First-principles data

DFT (PBEsol) run on PbTaNO2 in P4mm (remark: doubtful) finished: effective mass of electrons = 0.50 m_0
hybrid DFT (HSE06) run on Fr4CdP2 in R-3m finished: effective mass of electrons = 0.23 m_0
HISS run on thiourea (CH4N2S) phase VI (remark: doubtful: the result may have an error that comes from the set-up or the analysis) finished: effective mass of electrons = 1.65 m_0
DFT (r2SCAN) run on CaSc2O4 in Pnma, +3% axial strain in the [010] direction finished: effective mass of electrons = 1.03 m_0
DFT (r2SCAN) run on Y2InGaAl3As7 in Cm finished: effective mass of electrons = 0.19 m_0
DFT (PBEsol) run on Ag4SiCS6 in Pm (remark: doubtful: the gap is so narrow that the bands may be inverted) finished: effective mass of electrons = 0.45 m_0
r²SCAN+rVV10+SOC run on C3HClTe3 in P21/c, at 6 GPa finished: effective mass of electrons = 0.87 m_0
DFT-LDA run on PS3F in Pc, (100) biaxial strain, ε_∥ = +3.6%, ε_⊥ = 0 finished: effective mass of electrons = 1.93 m_0
DFT (PBEsol) run on Mg2TiO4 in Imma, -2.4% biaxial strain in the (010) plane finished: effective mass of electrons = 1.70 m_0
TASK run on KZnAs in P63/mmc finished: effective mass of electrons = 0.11 m_0
r²SCAN+D4 run on ZnAl2Se4 in R-3m, under biaxial strain of +3% in the (0001) plane finished: effective mass of electrons = 0.18 m_0
AM05 run on 2H-CuAlO2, (10-10) biaxial strain, ε_∥ = +1.5%, ε_⊥ = 0 finished: effective mass of electrons = 0.61 m_0
DFT (PBEsol) run on Li2HgSnS2Te2 in P1 finished: effective mass of electrons = 0.22 m_0
DFT (PBEsol) run on Ba2GaNbO6 in Fm-3m (remark: doubtful) finished: effective mass of electrons = 1.58 m_0
LMBJ run on PbGe2Cl6 in C2/m, -1% axial strain in the [100] direction finished: effective mass of electrons = 0.68 m_0
DFT (PBEsol) run on AgInSe2 in P42/m, -1% axial strain in the [100] direction finished: effective mass of electrons = 0.40 m_0
DFT (PBEsol) run on ZnS in P63/mmc finished: effective mass of electrons = 0.22 m_0; vs observed: ZnS (phase not stated): electron mass = 0.28 m_e (at Γ)
WC run on Na2CdPbO4 in P2/m finished: effective mass of electrons = 0.27 m_0
DFT (r2SCAN) run on HfZrSn2O8 in P422 finished: effective mass of electrons = 0.48 m_0
WC run on V4Co5Sb5 in I-4 finished: effective mass of electrons = 1.06 m_0
DFT-LDA run on CsSrCaO6I in R3 finished: effective mass of electrons = 0.56 m_0
r²SCAN+D3(BJ) run on C4H6N2Se3 in P21/c (remark: doubtful: two programs disagree under rVV10) finished: effective mass of electrons = 2.29 m_0
rev-vdW-DF2 run on h-BN in P63/mmc, -3% biaxial strain in the (0001) plane finished: effective mass of electrons = 0.52 m_0
DFT-LDA run on LiH4PCO3 in P21/c finished: effective mass of electrons = 0.61 m_0